Simulation summary

| crystal | space group | system | theory | remark | result |
|---|---|---|---|---|---|
| PtSiGe | Pmn2_1 | - | PBEsol | without LO-TO splitting | ω_max(Γ) 397 cm^-1 |
| PbCd2S2Te | Imm2 | - | TPSS | doubtful: it relaxed to a cell whose proportions differ from the given one's by over 8% | directionally averaged hole effective mass (harmonic mean) 0.779 m0 |
| CuScSe2 | P-42_1m | using the ScCuS2 cell parameters | r2SCAN+D3(BJ) | - | min. optical phonon freq. at Γ (imag. as negative) 68.04 cm^-1 |
| CoNb2Ti | Imm2 | - | MACE-MPA-0 (machine-learned potential) | without LO-TO splitting | ω_max(Γ) 232 cm^-1 |